First-principles data

Crystal & Case & Functional & Smallest bond length r(In–O) to a ligand carboxyl group [angstrom] & max r(In–O) for bound carboxyl O [angstrom] & Bond length from In to the ligand's alcohol OH [Å] & r$_{min}$(In–O$_{water}$) [angstrom] & Longest In–water bond distance [angstrom] \\
\hline
[In(C$_6$H$_6$O$_7$)(H$_2$O)$_4$]⁺ cation in water & pentagonal bipyramidal, singlet, ligand bound by 1 alcohol OH and 2 carboxyl O, protonated at carboxyl O and coordinated alcohol O; ligand, in any protonation state: citrate & B3LYP-D4/C-PCM with no outer waters & 2.117 & 2.200 & 2.355 & 2.218 & 2.299 \\